Formula, Case, Theory, Remark, "Infrared intensity lost (per cell, as that of one line of the same height) [km/mol]"
α-cristobalite SiO2(101) with 4.9 single silanols per nm², "loss peak (mostly the symmetric O-H stretch of hydrogen-bonded OH2 bonded to La) in the infrared difference spectrum (after less before, reacting groups only, field normal to the surface, 20 cm-1 line width) of the step La-O-H* + HfCl4 → La-O-HfCl3* + HCl (earlier: LaCp3 binds at O-H and loses Cp as CpH, then H2O replaces the grafted group's Cp with OH, releasing CpH (twice)), 1.6 nm² cell", r2SCAN+rVV10, "not checked against measurements; other bonds also changed, which the equation doesn't show; the product may have lower forms", 62
bare molybdenum (110) substrate, "loss peak (mostly the B-F stretch of F bonded to B) in the infrared difference spectrum (after less before, reacting groups only, field normal to the surface, 20 cm-1 line width) of the step F* + BF2* → BF3 (earlier: BF3 dissociates at its bond to F), supercell cross-section 1.1 nm²", r2SCAN+rVV10, not checked against measurements; the product may have lower forms, 85
OH-terminated amorphous InGaZnO₄ (6.9 OH nm⁻²), "loss peak (mostly the symmetric C-H stretch of CH3 bonded to Al) in the infrared difference spectrum (after less before, reacting groups only, field normal to the surface, 20 cm-1 line width) of the step O-AlMe(OiPr)* + H2O → O-Al(OH)(OiPr)* + CH4 (earlier: AlMe2(OiPr) monomer binds at O-H and loses Me as CH4), supercell cross-section 1.2 nm²", r2SCAN+rVV10, "not checked against measurements; one small patch, and a learned potential made the glass; the product may have lower forms", 17
(0001)-oriented α-Al₂O₃ with a hydroxylated surface (15.3 bridging OH sites/nm²), "loss peak (mostly the O-H stretch of hydrogen-bonded OH bonded to two Al) in the infrared difference spectrum (after less before, reacting groups only, field normal to the surface, 20 cm-1 line width) of the step O-SiMe3* + AlMe3 → O-AlMe2* + SiMe4 (earlier: SiMe3(NMe2) binds at O-H and loses NMe2 as HNMe2), supercell cross-section 1.4 nm²", r2SCAN+rVV10, not checked against measurements; the product may have lower forms, 130
H-terminated Si(110) (apart from the reaction site), "loss peak (mostly the Si-H stretch of SiH bonded to three Si) in the infrared difference spectrum (after less before, reacting groups only, field normal to the surface, 20 cm-1 line width) of the step SiH3CH3(g) → SiH2CH3* + H* (at two bonded surface atoms (bare Si and bare Si)), supercell cross-section 1.3 nm²", r2SCAN+rVV10, not checked against measurements; the product may have lower forms, 5.4
bare Ir(111), "loss peak (mostly the umbrella of CH3 bonded to Si) in the infrared difference spectrum (after less before, reacting groups only, field normal to the surface, 20 cm-1 line width) of the step Cl* + SiMe3* → SiMe3Cl (earlier: SiMe3Cl dissociates at its bond to Cl), 1.0 nm² cell", r2SCAN+rVV10, not checked against measurements; the product may have lower forms, 3.8